At the BEEF-vdW level, Ag<sub>2</sub>Zn<sub>2</sub>AlGaSe<sub>6</sub> (#1) shows an energy of mixing from AgZnGaSe3 and AgZnAlSe3 in the Cm structure of 0.427 meV/atom.